Cu3FeSe2S2 (Cmm2), 1 + 1 superlattice by HISS → magnetic moment per atom 0.38 μ_B/atom
Sc₄Ir₂CoNi (R3̄m), (1+1) SL by DFT (PBEsol) → ΔH_f -0.74 eV per atom
Y₂Ag₂SiGe (P6̄m2), (1+1) SL by r2SCAN+SOC → ΔH_f -0.63 eV per atom
CoPd2InSb (P-6m2) by r2SCAN meta-GGA (remark: doubtful: it includes the strain energy of another functional's geometry) → ΔH_f -0.24 eV per atom
Fe₃CuBi₂Sb₂Te₄ (P1), (2+2) SL by DFT (PBEsol) (remark: not the ground state) → ΔH_f 0.27 eV per atom
ZrPdGa (P63/mmc) by DFT (PBEsol) → elastic stiffness c33 172.2 GPa, elastic stiffness c44 39.47 GPa, Hill-averaged Poisson ratio 0.331, longitudinal wave velocity of the polycrystalline aggregate 4.956 km/s, speed of sound (shear waves, polycrystal) 2.491 km/s, θ_D^el 326.3 K
LaPdGa₂Ge (Imm2) by PBEsol+DMFT → maximum dynamically screened moment of a d shell in the paramagnetic state 0.000 Bohr magnetons, largest instantaneous d-electron local moment 0.737 Bohr magnetons, m*/m_band 1.006
lithium niobite (LiNbO₂) by PBE0-1/3 → theoretical bandgap 3.65 eV
MgCdTe₂ (P4/mmm), (1+1) SL by r2SCAN-L → mean atomic volume 27.3 Å^3/atom
Ta2NiRh (P2/m), 4 + 4 superlattice by r2SCAN meta-GGA → theoretical density 14.54 g cm⁻³, mean nearest-neighbour distance 2.667 Å, unit-cell parameter a 4.760 Å, lattice parameter b 2.792 Å, unit-cell parameter c 17.99 Å, cell angle beta (conventional cell) 90.04 deg
Sr₂Y₂O₄IBr (P4mm), (1+1) SL by HSE06 hybrid DFT → ΔH_f -2.98 eV per atom
Cd₄Ag (I4/m) by PET-MAD-S 1.6 (machine-learned potential) → elastic stiffness c44 9.64 GPa, Γ-point frequency of the computational cell's topmost phonon branch 126.4 cm-1, Hill-averaged Poisson ratio 0.417, longitudinal wave velocity of the polycrystalline aggregate 2.933 km/s, speed of sound (shear waves, polycrystal) 1.107 km/s, θ_D^el 137.4 K